First-principles data

| Formula | Symmetry | Case | Method | Remark | Result |
|---|---|---|---|---|---|
| ordered Zr0.75Ti0.25N | R-3m | - | vdW-DF-cx | - | density of states within about 0.4 eV of the Fermi level 0.351 states/eV per atom |
| HfSeTe | - | Sb(Se) in a sheet, 25% Sb | PBEsol | doubtful | work function 5.2 eV |
| PtPdSi | F-43m | neutral Si interstitial, 24-atom cell | PBE | - | density of states within about 0.4 eV of the Fermi level 0.503 states/eV per atom |
| niobium tungsten sulfide (NbWS4) | Cm | freestanding sheet, 2 layers | PBE+D3(BJ) | - | mean distance to the nearest neighbour 2.419 Å; height between the outermost atoms 9.080 Å; mean spacing of the layers 5.914 Å |
| HfO9Pb3TiZr | P3m1 | - | SevenNet-0 (machine-learned potential) | - | energy of formation -2.5 eV/atom |
| ordered Sc0.75In0.25N | P4/mmm | Pb(In), 1 in 4 | PBEsol | - | substitution energy 2.2 eV |
| cubic ClCsO4(001) surface | - | 4.0 Å film | PBE | - | surface energy 0.1 J/m2 |
| boron arsenide | P63/mmc | freestanding sheet, 2 layers | HSEsol | - | ionization energy 5.3 eV |
| Hg2Mg2S3Se | P3m1 | - | PBE | - | lattice constant a 4.198 Å; lattice constant c 13.60 Å |
| Bi2S3Sb2Te3 | Cm | freestanding sheet, 1 layer | PET-OMat-S+D3(BJ) (machine-learned potential) | - | energy of formation -0.2 eV/atom |
| ordered W0.25Mo0.75N | P-6m2 | - | PET-OMat-S (machine-learned potential) | - | volume 10 Å³/atom |
| GaSbSe2Te | - | freestanding sheet | PBEsol | doubtful | ionization energy 4.4 eV |